Calculated properties

According to DFT (r2SCAN), the (100) facet of Ca(SeCN)2 (C2/c, monoclinic) has a semilocal ionisation energy of 6.42 eV and a semilocal electron affinity of 3.03 eV. According to r2SCAN+rVV10, the (100) facet of tetragonal double perovskite Sr2CaWO6 (remark: about 0.5 eV less on a face of like energy; the crystal distorts in a learned potential) has a semilocal ionisation energy of 6.51 eV and a semilocal electron affinity of 3.01 eV. At the r2SCAN+rVV10 level, the (10-10) facet of Ga4GeC4 (P6_3mc, hexagonal) shows a semilocal ionisation energy of 4.28 eV and a semilocal electron affinity of 3.31 eV. According to r2SCAN+rVV10, the (100) facet of MgCdTe2 (P-4m2, tetragonal) (against: CdTe) has a semilocal ionisation energy of 5.85 eV and a semilocal electron affinity of 3.88 eV.